DFT results

We ran RPBE-D3//r2SCAN+rVV10 on SiMe3F adsorbed on α-quartz SiO2(0001) with 9.7 geminal silanols per nm² (coverage 0.70 per nm², intact) (remark: the same calculation in r2SCAN+rVV10 missed its lab check) and found that its adsorption energy (negative if bound) is -0.37 eV.